First-principles data

With HSE06, we obtain for interstitial Ca in diamond cubic Si (Fd-3m) (charge +1, spin 1/2, about C3v symmetry, nucleus: Si with 4 Si at 2.35 to 2.36 Å, 5.98 Å from the atom with the most spin, mean of 3 alike) (remark: probably depends on the cell's size; the isotropic part lacks core polarization) a principal ²⁹Si hyperfine value (smallest in size) of -24.2 MHz, a principal ²⁹Si hyperfine value (middle in size) of -24.4 MHz and a principal ²⁹Si hyperfine value (largest in size) of -25.3 MHz.